formula  symmetry  method  mean atomic volume [Å^3/atom]
Bi3InSe6  R3m  rev-vdW-DF2  28.1